Computed values

silver indium diselenide (112̄0) [P3m1], 8.6 Å thick
functional: PBEsol
surface energy: 0.2 J/m2

Hf5 N6 Y1 (010) [C2/m], 14.5 Å thick
functional: r2SCAN
surface energy: 3.2 J/m2

P1 Pd6 Sb2 (101̄0) [P6̄2m], 12.0 Å thick
functional: r2SCAN+SOC
remark: doubtful: it includes the strain energy of another functional's geometry
surface energy: 0.7 J/m2

zincblende beryllium polonide (110) [F4̄3m], 8.2 Å thick
functional: r2SCAN
surface energy: 0.3 J/m2